Computed values

MoSi2-type TaNi₂ / r2SCAN / ΔE_f: -0.3 eV per atom
InGeSe3 in P-31m / HSE06 / calculated smallest direct band-gap energy E_g,dir: 1.83 eV / bandgap calculated with spin–orbit coupling (SOC): 1.38 eV
Co6Al19 in C2/m / r2SCAN / √⟨v_F²⟩: 3.59 10⁵ m/s / plasma frequency along the a axis: 1.98 eV / ħω_p,b: 3.28 eV / intraband plasma frequency for c-axis polarisation: 2.18 eV
hexagonal lanthanum oxysulfide in P3̄m1, #164 / HSE06 / calculated E_g: 4.1 eV
titanium(III) sulfide in C2/m, #12 / r2SCAN+rVV10 / bulk elastic modulus: 88 GPa
PtSnS in P213 / HSE06 / HSE06 hole complexity factor: 6.6 / HSE06 hole effective mass along the lightest direction: 0.36 m_e / largest principal hole effective mass (HSE06): 0.36 m_e / smallest HSE06 direct gap between the top two valence bands near the band edge: 0.31 eV / assured valence-band Fermi surface complexity factor N_v*K* from HSE06: 6.6 / assured valence-band density of states effective mass at the HSE06 level: 1.26 m_e
(100)-oriented orthorhombic lanthanum scandate surface in Pnma, #62 / the study of adsorption in HSE06+D4 (starting from r2SCAN's structures) / OH adsorption energy (HSE06+D4): 0.96 eV
MgZn4O5 in P3m1, Tl on Mg's site / the study of a defect (r2SCAN, against HSE06's band edges) / E_f(defect) at E_F = (E_V + E_C)/2 for the most favorable chemical potentials: 0.31 eV
(107)-oriented Hf₃Cu₄ surface in I4/mmm, #139 / r2SCAN / γ_surf: 2.0 J m⁻²
Y₅Bi₃ in P6₃/mcm, #193 / r2SCAN+rVV10 / mean E_vac for a set of vacancies: 1.03 eV
RhSbAs in P2₁/c, #14, Hᵢ / r2SCAN+rVV10, against HSE06's band edges / ΔE_form(H_i, q = +1) at the VBM: 1.18 eV
(111̄)-oriented Sr₈MnHf₇N₁₆ surface in C2/m, #12 / r2SCAN / γ_surf: 1.1 J m⁻²
KPt2Se3 in R-3m / HSE06 / calculated E_g: 1.6 eV
InIrO₄ in P2₁/c, #14 / r2SCAN+rVV10 / shear modulus: 84 GPa / Young's modulus (Y): 222 GPa
Eu2MgGa3 in Cm / r2SCAN / bulk elastic modulus: 47 GPa
InAl2P3 in Cc / r2SCAN / bulk elastic modulus: 83 GPa